DFT results

| Crystal | Space group | Functional | Calculated bandgap energy [eV] |
|---|---|---|---|
| Ti2TaCu3 | P2/m | r2SCAN meta-GGA | 0.00 |
| Li3LaAs2 | P-3m1 | r2SCAN+SOC | 0.70 |